Calculated properties

compound, case, method, remark, intrinsic Ec from the steepest slope of the path (forward) [MV/cm], "intrinsic coercive field from the maximum slope of the switching path, backward [MV/cm]"
"Gd,F-codoped polar orthorhombic HfO₂ (Pca2₁) with Gd on 3.12% of cation sites and F on 1.56% of anion sites", "zero external stress, single Hf₃₁GdO₆₃F SQS cell, concerted ferroelectric switching by O migration across the cation layers via Pbcm", r2SCAN+rVV10, this method missed its lab check; real films switch at far lower fields, 17.2, 17.2
polar orthorhombic (Pca21) Hf₀.₅Zr₀.₅O₂ with Al on 12.5% of the cation sites and Nb on 12.5% of the cation sites, "no applied stress, Hf₁₂Zr₁₂Al₄Nb₄O₆₄ quasirandom supercell (one configuration), homogeneous reversal via polar-spacer layer interchange", PBEsol, the same calculation in r2SCAN+rVV10 missed its lab check; real films switch at far lower fields, 5.9, 5.8
hexagonal wurtzite AlN with compensating cation and N vacancies at sublattice site fractions of 4.17% and 4.17% respectively, "free of stress, Al₄₆N₄₆ per cell, coherent 180° polarization switching through the hexagonal layered form", PBEsol, the same calculation in r2SCAN+rVV10 missed its lab check; real films switch at far lower fields, 22.1, 22.1
polar orthorhombic (Pca21) HfO₂, "(111)-oriented layer strained biaxially by -1%, whole-crystal polarization flip in which oxygen goes through the planes of metal atoms, by way of Pbcm", PBEsol, the same calculation in r2SCAN+rVV10 missed its lab check; real films switch at far lower fields, 17.7, 17.7
polar orthorhombic (Pca21) HfO2 with Sn on 6.25% of the cation sites and uncompensated vacancies on 1.56% of the O sites, "stress-free, one quasi-random Hf30Sn2O63 cell, uniform polarization reversal through the tetragonal structure", PBEsol, the same calculation in r2SCAN+rVV10 missed its lab check; the tetragonal structure is distorted; real films switch at far lower fields, 15.8, 11.8
polar orthorhombic (Pca21) HfO2 with Mg on 3.12% of the cation sites and compensating vacancies on 1.56% of the O sites, "(001) film at -1% biaxial strain, one quasi-random Hf31MgO63 cell, uniform polarization reversal with the polar and spacer layers swapping roles", r2SCAN+rVV10, this method missed its lab check; real films switch at far lower fields, 16.6, 14.7
"Y,Gd-codoped polar orthorhombic (Pca2_1) HfO₂ with Y on 3.12% and Gd on 3.12% of the cation sites and compensating vacancies on 1.56% of the O sites", "no applied stress, Hf₃₀YGdO₆₃ quasirandom supercell (one configuration), homogeneous reversal via polar-spacer layer interchange", r2SCAN, the same calculation in r2SCAN+rVV10 missed its lab check; another path to the same state is lower; real films switch at far lower fields, 13.5, 11.5
polar o-ZrO₂ with 6.25% of the cations replaced by Al and 1.56% of the O sites left vacant as compensation, "+2% biaxially strained (001) film, disorder represented by a single Zr₃₀Al₂O₆₃ SQS, concerted polarization flip via Pbcm as the oxygens pass between cations from one side of their plane to the other", r2SCAN+rVV10, this method missed its lab check; the polar phase is strongly distorted; real films switch at far lower fields, 15.6, 17.4
wurtzite Ga0.75Sc0.25N with Y on 16.7% of the cation sites, "stress-free, one quasi-random Ga28Sc12Y8N48 cell, uniform polarization reversal through the layered hexagonal structure", r2SCAN+rVV10, this method missed its lab check; real films switch at far lower fields, 16.4, 17.3
"Al,Ti-codoped polar orthorhombic (Pca2_1) HfO₂ with Al on 12.5% and Ti on 6.25% of the cation sites and compensating vacancies on 3.12% of the O sites", "zero stress, single Hf₂₆Al₄Ti₂O₆₂ SQS, homogeneous polarization switching via the tetragonal phase", LDA, the same calculation in r2SCAN+rVV10 missed its lab check; the polar phase is strongly distorted; includes an atom's hop to another site; the tetragonal structure is distorted; real films switch at far lower fields, 20.6, 11.0
wurtzite Al₀.₇₅Sc₀.₂₅N:Zn (18.8% of cation sites) with compensating N vacancies (6.25% of N sites), "0 GPa, one Al₂₇Sc₁₂Zn₉N₄₅ quasirandom supercell, spatially uniform +P to −P switching through P6_3/mmc", r2SCAN+rVV10, this method missed its lab check; real films switch at far lower fields, 13.1, 14.4
"wz-GaN:Zn,Hf with 12.5% Zn and 12.5% Hf as percentages of all cation sites", "0 GPa, one Ga₃₆Zn₆Hf₆N₄₈ quasirandom supercell, spatially uniform +P to −P switching through P6_3/mmc", r2SCAN+rVV10, this method missed its lab check; real films switch at far lower fields, 25.7, 27.1